{"compound": "NbTi5N6", "space_group": "C2/m, #12", "system": "(001) plane strained biaxially by +3%", "method": "r2SCAN", "density of states within about 0.4 eV of the Fermi level [states/eV per atom]": 0.431}